First-principles data

Formula  Case  Theory  Molecular dipole moment [D]  ⟨Ga–O⟩ [Å]  ⟨Ga–C⟩ [Å]  ⟨Ga–N⟩ [Å]
gaseous Ga2(dmap)2(Me)4  from the crystal with space group P21/c, 4 formula units per primitive cell, hypothetical packing copied from the In analogue, an ordered model of a disordered crystal  rev-vdW-DF2  0.00  2.023  1.979  2.605